DFT results

Task: estimate the DFT (r2SCAN) result for Rb2HfCl4Br2 in I4/m, no. 87.
Answer: atomic volume 31.5 Å³ per atom

Q: What does DFT (PBEsol) give for Hf6Mn3NiIr2 in Immm?
A: The atomic volume is 15.8 Å³ per atom.